Simulation summary

Mn$_{3}$GeN (Pm$\bar{3}$m, cubic) by DFT-r2SCAN -> magnetic moment on the germanium atom -0.04 Bohr magnetons
Pb$_{2}$InNpCl$_{8}$ (P2/m, monoclinic) by r2SCAN+rVV10 -> magnetic moment on the neptunium atom 3.68 Bohr magnetons
Mn$_{2}$PuS$_{4}$ (Cmcm, orthorhombic) by DFT-r2SCAN -> magnetic moment on the manganese atom 4.11 Bohr magnetons, magnetic moment on the plutonium atom 4.68 Bohr magnetons
Ga2CrVO6 (R3) by r2SCAN+U -> magnetic moment on the chromium atom 2.48 Bohr magnetons, magnetic moment on the vanadium atom 1.55 Bohr magnetons
NpCr$_{2}$Si$_{2}$ (I4/mmm, tetragonal) by DFT-r2SCAN -> magnetic moment on the neptunium atom 3.42 Bohr magnetons, magnetic moment on the silicon atom -0.03 Bohr magnetons [experiment: ordered moment = 1.7 μB (ThCr2Si2 type, for Np)]
CuNiCr$_{4}$Se$_{8}$ (F$\bar{4}$3m, cubic) by DFT-r2SCAN -> magnetic moment on the copper atom -0.14 Bohr magnetons, magnetic moment on the nickel atom -1.22 Bohr magnetons, magnetic moment on the chromium atom 2.84 Bohr magnetons
Fr$_{2}$LiAmI$_{6}$ (Fm$\bar{3}$m, cubic) by r2SCAN+rVV10 -> magnetic moment on the americium atom 6.02 Bohr magnetons, magnetic moment on the iodine atom -0.03 Bohr magnetons
Rb$_{3}$NaCr$_{2}$Cl$_{9}$ (P$\bar{3}$m1, trigonal) by r2SCAN+U+rVV10 -> magnetic moment on the chromium atom 3.11 Bohr magnetons
VRhPt$_{14}$ (P4/mmm, tetragonal) by DFT-r2SCAN -> magnetic moment on the vanadium atom -1.43 Bohr magnetons, magnetic moment on the rhodium atom 0.67 Bohr magnetons
Ti2Mn5AlB2 (P4/mbm) by DFT-r2SCAN -> magnetic moment on the titanium atom -0.69 Bohr magnetons, magnetic moment on the aluminum atom -0.05 Bohr magnetons, magnetic moment on the boron atom -0.16 Bohr magnetons
Sc6NiIn2 (P-62m) by DFT-r2SCAN -> magnetic moment on the nickel atom 0.10 Bohr magnetons, magnetic moment on the indium atom -0.06 Bohr magnetons
Sc$_{4}$AuSnC$_{2}$ (P$\bar{6}$m2, hexagonal) by DFT-r2SCAN -> magnetic moment on the gold atom 0.03 Bohr magnetons
TlMgNpCl$_{6}$ (P$\bar{3}$1c, trigonal) by r2SCAN+U -> magnetic moment on the neptunium atom 3.71 Bohr magnetons
Sc2ZrFe9 (R-3m) by DFT-r2SCAN -> magnetic moment on the scandium atom -0.65 Bohr magnetons, magnetic moment on the zirconium atom -0.71 Bohr magnetons
Ni$_{14}$AlGe (P4/mmm, tetragonal) by DFT-r2SCAN -> magnetic moment on the aluminum atom -0.04 Bohr magnetons
LaY3 (P-6m2) by DFT-r2SCAN -> magnetic moment on the lanthanum atom 0.30 Bohr magnetons
Co$_{3}$Ni$_{2}$Rh$_{2}$ (C2/m, monoclinic) by DFT-r2SCAN -> magnetic moment on the nickel atom 0.89 Bohr magnetons, magnetic moment on the rhodium atom 0.78 Bohr magnetons
Fr$_{2}$MgZn$_{3}$F$_{12}$ (R$\bar{3}$m, rhombohedral) by DFT-r2SCAN -> magnetic moment on the zinc atom 0.23 Bohr magnetons
Fe2Ni3Pd4 (C2/m) by DFT-r2SCAN -> magnetic moment on the iron atom 3.23 Bohr magnetons
FeNiAs (P4/nmm) by DFT-r2SCAN -> magnetic moment on the iron atom 2.75 Bohr magnetons, magnetic moment on the nickel atom 0.09 Bohr magnetons, magnetic moment on the arsenic atom -0.05 Bohr magnetons
NpTiI$_{6}$ (P$\bar{3}$1m, trigonal) by r2SCAN+U+rVV10 -> magnetic moment on the neptunium atom 3.81 Bohr magnetons, magnetic moment on the titanium atom -0.91 Bohr magnetons
Fe$_{8}$Ir (I4/mmm, tetragonal) by DFT-r2SCAN -> magnetic moment on the iridium atom 0.68 Bohr magnetons
YPaV$_{2}$O$_{8}$ (I$\bar{4}$m2, tetragonal) by DFT-r2SCAN -> magnetic moment on the protactinium atom 0.19 Bohr magnetons
Rb$_{3}$LiPu$_{2}$O$_{6}$ (C2/m, monoclinic) by r2SCAN+U -> magnetic moment on the plutonium atom 3.59 Bohr magnetons
MnFe$_{3}$Co$_{4}$ (P4/mmm, tetragonal) by DFT-r2SCAN -> magnetic moment on the manganese atom 3.34 Bohr magnetons, magnetic moment on the cobalt atom 1.85 Bohr magnetons
Pu2O3 (Ia-3) by r2SCAN+U -> magnetic moment on the oxygen atom -0.05 Bohr magnetons
LaMnRuC$_{2}$ (I$\bar{4}$m2, tetragonal) by DFT-r2SCAN -> magnetic moment on the lanthanum atom -0.09 Bohr magnetons, magnetic moment on the manganese atom 2.44 Bohr magnetons, magnetic moment on the ruthenium atom 0.04 Bohr magnetons, magnetic moment on the carbon atom -0.09 Bohr magnetons
V2MnSi (Ama2) by DFT-r2SCAN -> magnetic moment on the manganese atom 1.53 Bohr magnetons
Sc$_{2}$Co$_{2}$Sn (Immm, orthorhombic) by DFT-r2SCAN -> magnetic moment on the scandium atom -0.31 Bohr magnetons, magnetic moment on the cobalt atom 1.22 Bohr magnetons
Y6FeGe2 (P-62m) by DFT-r2SCAN -> magnetic moment on the iron atom -2.84 Bohr magnetons
Eu$_{2}$H$_{3}$Cl (P$\bar{3}$m1, trigonal) by DFT-r2SCAN -> magnetic moment on the europium atom 6.64 Bohr magnetons
FeNi$_{6}$Al (P4/mmm, tetragonal) by DFT-r2SCAN -> magnetic moment on the iron atom 3.20 Bohr magnetons, magnetic moment on the aluminum atom -0.04 Bohr magnetons